Sn at the Σ3(110) twist GB in bcc Mo, on Mo sites, solute coverage 4.75 atoms/nm²
functional: r²SCAN + Landauer transport
remark: this method missed its lab check on pure metals' clean boundaries; may not be converged
Δγ$_{GB}$ (specific resistance change from the clean GB): 0.659 fΩ m²
specific resistance: 1.42 fΩ m²
average electron reflection coefficient: 62.2 %
area-normalized Landauer conductance: 0.4380 ×10¹⁵ S/m²

Ag-decorated Σ5 (210)[001] symmetric tilt GB in face-centred cubic Cu, on Cu sites, solute coverage 3.5 atoms/nm²
functional: PBEsol + Landauer transport
remark: the same calculation in r2SCAN missed its lab check on pure metals' clean boundaries
Δγ$_{GB}$ (specific resistance change from the clean GB): 0.046 fΩ m²
specific resistance: 0.186 fΩ m²
average electron reflection coefficient: 17.7 %
area-normalized Landauer conductance: 0.9540 ×10¹⁵ S/m²